DFT results

compound  space group  functional  electron effective mass for density of states calculations [m_e]  effective density of states in the conduction band at 300 K [per cm³]  gap to the next-higher conduction band [eV]  hole mass [m_e]  effective hole mass for density of states calculations [m_e]  effective valence band density of states (300 K) [per cm³]
Fr2K2OI2  #139  r2SCAN+rVV10  0.32  4.5e+18  0.55  5.1  6.2  3.9e+20
BaSnV2O8  #12  r²SCAN  7.4  5e+20  0.37  2.7  3.6  1.7e+20
Y3AuO6  #2  r²SCAN  2.9  1.3e+20  2.95  2.3  2.8  1.2e+20
Ag2ZnGeS4  #31  r²SCAN  0.20  2.2e+18  0.84  0.93  1.5  4.5e+19